First-principles data

Y3WC3 [Cmcm] | r²SCAN | Y 4d partial density of states at the Fermi level per eV per Y atom 0.48 | W 5d partial density of states at the Fermi level per eV per W atom 0.32 | C 2p partial density of states at the Fermi level per eV per C atom 0.074
Sc3Au4Zn [P4/mmm] | r²SCAN | Sc 3d partial density of states at the Fermi level per eV per Sc atom 0.71 | Au 5d partial density of states at the Fermi level per eV per Au atom 0.078 | Zn 3d partial density of states at the Fermi level per eV per Zn atom 0.004
Hf3TaC4 [R-3m] | r²SCAN | Hf 5d partial density of states at the Fermi level per eV per Hf atom 0.16 | Ta 5d partial density of states at the Fermi level per eV per Ta atom 0.47 | C 2p partial density of states at the Fermi level per eV per C atom 0.15
Sr2Rh3Ge2 [Pmma] | r²SCAN | Sr 4d partial density of states at the Fermi level per eV per Sr atom 0.29 | Rh 4d partial density of states at the Fermi level per eV per Rh atom 0.49 | Ge 4s partial density of states at the Fermi level per eV per Ge atom 0.037 | Ge 4p partial density of states at the Fermi level per eV per Ge atom 0.51